Calculated properties

Q: What does r²SCAN+rVV10 give for Al2Si8C9O (P3m1)?
A: The Wad on Ag(111) (r²SCAN+rVV10) is 1.40 J m-2.